The point defect Ti$_{i}$ in Zn$_{4}$SeS$_{3}$ in P-43m (alloy with ordered site occupancies) was studied in DD-RSH-CAM (remark: a lower state may be missing; this method missed its lab check on levels), where its zero-phonon energy for hole capture at a centre of charge +1 equals 2.50 eV, its reorganization energy for hole capture by the q = +1 defect equals 0.30 eV, its average phonon energy ⟨ħω⟩ for hole trapping at a defect of charge +1 equals 32 meV, its lower bound on the HR factor for hole capture at charge +1 equals 9.2, its ΔE$_{b}$ (classical, nonradiative hole capture, q = +1) equals 4.09 eV and its peak emission energy E$_{em}$ for hole capture at charge +1 (if radiative) equals 2.20 eV.

The etch step I2(g) → I (on the site's neighbour I) + I (on the site's neighbour Si), with the surface's Si-Si (the named bond) parted (the first reaction of I2 near the Si-Si chain bond of (*Si)(*SiH)SiI2; once the site has reacted with 1 HI) on Si(110):H (1 H per top Si) (simulation box with 1.25 nm² in-plane area) was studied in r2SCAN+rVV10, where its scissile I–I bond length in the transition-state geometry equals 3.00 angstrom and its lower bound for the imaginary wavenumber at the transition state equals 357 1/cm.

The point defect Re$_{Si}$ in β-silicon nitride (charge 0, spin 1/2, about Cs symmetry, nucleus: Si with 4 N at 1.71 to 1.75 Å, 2.98 Å from the atom with the most spin, mean of 2 alike) was studied in PBEsol on HSE06 geometries (remark: the isotropic part lacks core polarization), where its isotropic hyperfine interaction with the ²⁹Si nucleus equals -3.81 MHz and its anisotropic part b of the silicon-29 hyperfine interaction (where A∥ = a + 2b) equals -1.08 MHz.

Within PBEsol ΔSCF on r2SCAN geometries, a Ti atom (bonded to 6 N at 1.98 to 2.37 Å; bonded to the added N; in the electrode's outer plane) at N on O's site (1.9 Å into the amorphous SiO2 from the electrode's outer plane) in a stack of TiN(001)/amorphous SiO$_{2}$/TiN(001) with an excess of 1.7 O atoms nm⁻² (remark: atoms' shifts narrowly missed their lab check; one small model of the interface) is found to have a Ti 2p3/2 BE (vs. E$_{F}$, calibrated to one measured line) of 455.69 eV, a Ti 2p core-level shift relative to the mean binding energy inside the defect-free electrode of 0.14 eV, a ΔE$_{init}$(Ti 2p) relative to the mean binding energy inside the electrode of the defect-free cell of 0.05 eV and a screening term of ΔBE(Ti 2p) vs. avg. BE inside the electrode without the defect of 0.09 eV.

Within r2SCAN ΔSCF, the (Cl$_{C}$–P$_{Si}$) defect complex in 4H-silicon carbide (4H polytype, charge 0, on the C site with 4 Si at 1.88 to 1.90 Å and the Si site with 4 C at 1.89 to 1.90 Å, atom: Si with 3 C at 1.85 Å and 3 Si at 2.48 to 2.50 Å, 2.6 Å from the defect) (remark: such values missed their lab check; the frozen core may make Si's shifts 10 to 20% too large) is found to have a Si 2p BE shift referenced to the same crystallographic site in the pristine host of -1.13 eV, a Si 2p core-level binding energy shift relative to the average over Si sites in the perfect crystal of -1.15 eV, an initial-state component of the silicon 2p XPS chemical shift, referenced to the same crystallographic site in the defect-free host of -0.63 eV and a final-state contribution to the Si 2p core-level shift relative to the same site in the perfect crystal of -0.50 eV.

Within harmonic transition-state theory on rev-vdW-DF2, the reaction Al(EtCp)Cl2* → Al(EtCp)Cl* + Cl* on Al-terminated Ni2Al3(10-11) (remark: this method missed its lab check on barriers) is found to have a log10(k$_{1}$/s⁻¹), forward step, T = 200 °C of 9.7, a log10(k$_{1}$/s⁻¹), forward step, T = 300 °C of 10.0, a log10(k$_{1}$/s⁻¹), forward step, T = 400 °C of 10.3, a 300 °C reverse rate constant per site at unit coverages, log10(k/s⁻¹) of 9.4 and a log₁₀ of the surface reaction probability per collision from the gas phase at 300 °C of 0.0.

C on O's site next to Ga on Al's site in alpha-Al2O3 in R-3c (charge +1, spin 1/2, about C1 symmetry, nucleus: Al with 5 O at 1.87 to 2.01 Å and 1 C at 1.94 Å, 1.94 Å from the atom with the most spin) was studied in DD-PBE0 on HSE06 geometries (remark: this charge is never the stable one; the isotropic part lacks core polarization), where its ²⁷Al isotropic hyperfine coupling constant equals -33.6 MHz and its ²⁷Al dipolar hyperfine coupling b (A$_{∥}$ = a$_{iso}$ + 2b) equals 0.85 MHz.

An O atom (bonded to 2 Ga at 1.85 to 1.88 Å) in a-In–Ga–Zn–O with cation ratio In:Ga:Zn = 1:4:1 (quenched structure 7, no defects) was studied in LAK on r2SCAN geometries (remark: such values missed their lab check; a learned potential made the glass), where its C_Q(¹⁷O) equals 5.57 MHz.

Within HISS + one-dimensional multiphonon theory with HSE06 coupling, Rh on In's site in bixbyite In2O3 in Ia-3 (on the In site with 6 O neighbours at a mean 2.18 Å, net spin 2 μB at charge +2 and 1 μB at charge +1) (remark: the carrier changes its orbital on the way; from an extrapolated curve; other routes probably dominate; such values missed their lab check badly, and real capture can be far faster) is found to have a σ$_{n}$(T = 300 K) for direct multiphonon capture of an electron at a defect of charge +2 of 7.3e-24 cm².

The point defect Be$_{i}$ in cubic calcium fluoride (at the energy minimum of the migration path) was studied in DFT-r2SCAN (remark: a rival form or path lies close; not checked against measurements), where its relaxation volume at charge +2, Fermi level at the top of the valence band equals 22.4 Å3 and its trace of the relaxation volume tensor for q = +2, E$_{F}$ at the CBM equals 43.9 Å3.

Within PBE0-D3(BJ)//ωB97X-D3(BJ), the gas-phase ligand exchange MnCp2 + Al(CH3)3 → Mn(CH3)Cp + Al(CH3)2Cp (remark: not checked against measurements; a ground state's spin is unsure) is found to have a molar reaction enthalpy Δ$_{r}$H at T = 298 K of 48.9 kJ/mol.

Within r2SCAN with semicore states, an O atom (bonded to 2 In, 1 Ga and 1 Zn at 1.92 to 2.21 Å) in a-In–Ga–Zn–O with cation ratio In:Ga:Zn = 3:1:1 (quenched structure 6, no defects) (remark: such values missed their lab check; a learned potential made the glass) is found to have a C_Q(¹⁷O) of 1.77 MHz.

The ligand transfer F* + Si(CH3)3(NMe2) → NMe2* + SiF(CH3)3, which hands NMe2 to the added Al atom (originally bonded to 5 F) on α-AlF3(01-12) with one added AlF3 unit (1.92 nm² cell) was studied in ωB97M-V//r2SCAN+rVV10 (remark: not checked against measurements; the product has a lower form), where its overall reaction energy, separated reactants to separated products equals 0.91 eV and its energy change on desorption of the gaseous product equals 1.70 eV.

NbCl$_{5}$ adsorbed on a silicon-terminated NbSi$_{2}$(10-12) slab precovered with 9.8 hydrogen atoms per nm² (slab area 1.53 × 10⁻¹⁴ cm² per cell) was studied in RPBE//rev-vdW-DF2 (remark: the same calculation in rev-vdW-DF2 missed its lab check on clean surfaces; the surface itself rearranges; the layer rearranges into a higher form than its reference, and a lower one may exist), where its E$_{ads}$ (negative if bound) equals 0.58 eV.

Nb on Hf's site next to interstitial O in monoclinic HfO2 in P21/c (charge 0, spin 1/2, about C1 symmetry) was studied in PBEsol on HSE06 geometries (remark: this charge is never the stable one), where its spin population summed over all Hf atoms equals -0.02 electrons, its spin population summed over all Nb atoms equals 0.00 electrons and its spin population summed over all O atoms equals 1.02 electrons.

Within G0W0@ωB97X-D3(BJ)//ωB97X-D3(BJ), gaseous MnBr3 (name: manganese tribromide) (remark: not checked against measurements) is found to have a binding energy of occupied level 13 counted down from the HOMO, degenerate levels counted once of 13.4 eV, a binding energy of occupied level 14 counted down from the HOMO, degenerate levels counted once of 13.6 eV, a binding energy of occupied level 15 counted down from the HOMO, degenerate levels counted once of 14.2 eV, a binding energy of occupied level 16 counted down from the HOMO, degenerate levels counted once of 14.5 eV, a binding energy of occupied level 17 counted down from the HOMO, degenerate levels counted once of 24.0 eV and a binding energy of occupied level 18 counted down from the HOMO, degenerate levels counted once of 24.1 eV.

the step in which adsorbed N$_{2}$H$_{4}$ and adsorbed I react to give adsorbed NH$_{2}$NH and adsorbed HI on Cu(111) was studied in rev-vdW-DF2 (remark: this method missed its lab check; the path's real top is probably higher; a lower minimum lies just before the saddle; only an estimate, as no saddle converged), where its barrier height from the separately adsorbed reactants equals 1.74 eV.

Within rev-vdW-DF2, Ni(CH2CHCH2)Cp adsorbed on Ni-terminated δ-Ni2Si(100) (axes b < a < c) precovered with 4.8 I per nm² (1.05 nm² cell) is found to have a shortest C-Ni distance (adsorbate C, surface Ni) of 2.11 angstrom, a maximum Ni-C bond length within the adsorbate of 2.27 angstrom and a longest C-C bond length in the adsorbate of 1.45 angstrom.

The point defect Be$_{Al}$ in 2H-aluminum nitride (M$_{tot}$ = 1 μ_B at q = 0, M$_{tot}$ = 0 μ_B at q = -1) was studied in DFT-HSE06 (remark: such energies were too low in their lab check), where its vertical PL energy, conduction band electron captured by the defect at q = 0 equals 3.30 eV and its vertical absorption energy for exciting a valence band electron to the defect at charge 0 equals 2.30 eV.

Within RPBE, iridium monosilicide in Pnma (MnP-type cell with c > a > b, [010] shear loading on (001), otherwise stress-free) (remark: the same calculation in r2SCAN missed its lab check) is found to have a τ$_{ideal}$ (true shear stress, first peak) of 12.6 GPa.

Within rev-vdW-DF2, the reaction Ir(acac)(CO)2* + H* → Ir(CO)2* + Hacac* on Ir(100) (Hacac: acetylacetone (enol), acac: acetylacetonate) (remark: this method missed its lab check; the saddle is only one stage's, and another may be higher; DFT didn't follow the whole path) is found to have a barrier height from the separately adsorbed reactants of 0.91 eV.

Within rev-vdW-DF2 on r2SCAN+rVV10 geometries, the reaction Se-Se + HCl → Se-Cl + H-Se of one molecule with one Se-Se bond in amorphous As2Se3 (at the bond with the lowest transition state found) (remark: barely checked against measurements; a learned potential made the glass; probably about 0.2 eV too low, to judge by coupled cluster on molecules) is found to have an activation energy relative to the molecule's lowest-energy state next to the bond of 0.38 eV.

RuO(CH$_{2}$CHCHCH$_{2}$) on Ru(10-15) with 8.9 preadsorbed O atoms per nm² (slab area 1.35 × 10⁻¹⁴ cm² per cell) was studied in rev-vdW-DF2 (remark: this method missed its lab check on clean surfaces; the layer rearranges into a higher form than its reference, and a lower one may exist; the search may have missed a lower arrangement of the layer), where its reaction energy to form it from solid ruthenium and gaseous CH$_{4}$, H$_{2}$O and H$_{2}$ equals 4.18 eV.

Within RPBE//rev-vdW-DF2, the decomposition of surface-bound RhCl3 to surface-bound RhCl2 and Cl on Rh(111) with 9.9 coadsorbed CO per nm² (in-plane cell area 1.01 nm²) (remark: the top lies below the separated reactants or products) is found to have an apparent activation energy relative to the gas-phase reactant of 1.32 eV.